Calculated properties

1. bare (110)-oriented tungsten surface, surface W atom (bonded to 10 W, and to O of the adsorbate; 0.1 Å above the adsorbate-free surface's top heavy atom) beside intact adsorbed H2O, coverage 0.88 per nm²: r²SCAN ΔSCF on r²SCAN+rVV10 geometries (remark: its lab check passed, but had no case like this) W 4f7/2 core-level binding energy relative to EF (calibrated against one experimental peak) 31.40 eV, binding energy offset of the tungsten 4f7/2 photoemission peak from the substrate's own peak 0.01 eV, W 4f7/2 initial-state shift vs. the substrate line 0.16 eV, relaxation contribution to the W 4f7/2 chemical shift with respect to the substrate peak -0.15 eV